{"compound": "decomposition of adsorbed Al(CH3)3Cl to adsorbed Al(CH3)2Cl and adsorbed CH3 on the Ru(0001) surface", "method": "r²SCAN+rVV10//rev-vdW-DF2", "remark": "this method puts whole depositions too far uphill; a bond is so stretched that an adsorbate may be little more than its pieces", "reaction energy (each species adsorbed separately) [eV]": 0.04}
{"compound": "reaction BH3* + F* → BH2* + HF* on Mo(110) precovered with 10.7 F per nm²", "system": "surface cell area 1.12 nm²", "method": "r²SCAN+rVV10//rev-vdW-DF2", "remark": "not checked against measurements; the layer rearranges into a higher form than its reference, and a lower one may exist; an adsorbed state may be short-lived; the layer has a lower arrangement that the search missed", "reaction energy (each species adsorbed separately) [eV]": 0.88}
{"compound": "amorphous SiO2 with 4.1 OH per 100 Å² of surface", "system": "reaction O-H* + HfCl4 → O-HfCl3* + HCl at a full inhibitor layer of butanoic acid (bound by nPrCOOH + OH* → C4H7O2* + H2O; 3.4 per nm²), 1.45 nm² supercell", "method": "HSE06-D3(BJ)//r²SCAN+rVV10", "remark": "not checked against measurements; one patch of a glass that a learned potential made; the slab has a lower form", "reaction energy (from the separated reactants to the adsorbed products) [eV]": -0.70, "reaction energy (from the separated reactants to the separated products) [eV]": -0.02}